First-principles data

When AgMg2AlTe4 in #121 is calculated with QSGW with the vertex, the fundamental gap from vertex-corrected quasiparticle self-consistent GW is 3.33 eV and the E_g^dir (QSGW + vertex) is 3.33 eV.
We ran r2SCAN+rVV10 on Ca2ZnS3 in Cc and found that its CB to CB+1 separation ΔE at the CBM k-point is 0.06 eV, its minimum splitting between the top two valence bands near the VBM is 0.06 eV, its hole effective mass in the lightest direction is 0.55 m_e, its effective hole mass m_h* along the direction of largest mass is 1.57 m_e, its energy separation between the VBM and the opposite-spin valence band edge is 0.00 eV and its energy separation to the next band at the valence band maximum is 0.13 eV.
When MoMnAs2 in Pmn21 is calculated with DFT (r2SCAN), the bulk elastic modulus is 119 GPa.
We ran DFT (r2SCAN) on the (11-23) surface of Sr7ZnAl12O24Se2 in R3m (remark: perhaps lowered by a distortion) and found that its surface energy γ is 1.37 J/m2.
We ran DFT (r2SCAN) on ScMoSi in Pnma and found that its formation enthalpy is -0.66 eV per atom.
We ran the study of doping limits (r2SCAN+rVV10, against HSE06's band edges) on Mo2TeSe3 in P3m1 and found that its n-type Fermi-level pinning position below the conduction band edge is -0.97 eV and its E_F − E_V at the p-type doping limit is -1.10 eV.
We ran DFT (r2SCAN) on TaBeGa in #12 and found that its bulk elastic modulus is 174 GPa.
We ran RPBE on a (112)-oriented BaRhSn4 surface in #63 and found that its work function φ is 3.48 eV.
We ran r2SCAN+rVV10 on a (3-2-12)-oriented N3S3F3 surface in #148 and found that its surface energy γ is 0.15 J/m2.
We ran DFT (r2SCAN) on a (111)-oriented Li2CuSn surface in #216 and found that its surface energy γ is 0.66 J/m2.
When Ba2CuO2Cl in #166 is calculated with DD-r2SCANH with spin-orbit coupling, the calculated energy band gap is 5.10 eV.
We ran hybrid DFT (HSE06) on CaHfO3 in R3c and found that its calculated energy band gap is 6.41 eV.
We ran the study of a defect (r2SCAN, against HSE06's band edges) on a Zn interstitial defect (Zn(i)) in CdAsP in #33 and found that its energy of formation of the defect with the Fermi energy at the gap centre, in the growth limit that favours it is 1.95 eV and its formation energy of the interstitial with the Fermi level at midgap, referenced to the pure element is 1.33 eV.
We ran DFT (r2SCAN) on K2PbO3 in #193 and found that its formation enthalpy is -1.40 eV per atom.
We ran DFT (r2SCAN) on BiInO3 in #33 and found that its mass density is 8.72 g/cm3, its signed distance to the hull of all other phases (positive above) is 28 meV atom⁻¹ and its cohesive energy (E_coh) is 4.16 eV per atom.
When Sr24Sn3GeO32 in #221 is calculated with r2SCANh, the calculated energy band gap is 3.39 eV.